DFT results

trigonal Co2NiSi4Ti2(11-20) slab in P-3m1, thickness t = 5.7 Å by r²SCAN → electronic DOS in a window of about ±0.2 eV centered on the Fermi energy 0.535 states/eV per atom